Ga5O7(OH) in P63mc, #186 by r2SCAN → strongest infrared line 439 cm-1, strongest infrared line's intensity 2645 km/mol, total infrared intensity 9913 km/mol, highest polar longitudinal frequency 3562 cm-1
BiGa2Al(BO3)4 in C2 by r2SCAN → rms displacement at 298 K (Bi, a) 0.075 Å, rms displacement at 298 K (Bi, b) 0.071 Å, rms displacement at 298 K (Bi, c) 0.072 Å, rms displacement at 298 K (Ga, a) 0.062 Å, rms displacement at 298 K (Ga, b) 0.060 Å, rms displacement at 298 K (Ga, c) 0.060 Å
BaHf(BO3)2 in R-3c, #167 by r2SCAN → mean linear thermal expansion at 300 K 4.7 ppm/K, mean linear thermal expansion from 300 to 1000 K 5.7 ppm/K, fully quasi harmonic thermal expansion at 300 K 4.8 ppm/K, mean Gruneisen parameter at 300 K 0.58, thermal pressure at 300 K 1.2 MPa/K, zero point swelling 0.60 % of volume
Cu3NbTe2S2 in Cmm2, #35 by r2SCAN → highest phonon frequency 426 cm-1, highest longitudinal phonon frequency at gamma 426 cm-1, mean phonon frequency 172 cm-1, Debye temperature of the mean phonon frequency 331 K, widest phonon gap 123 cm-1, zero point energy 32.1 meV/atom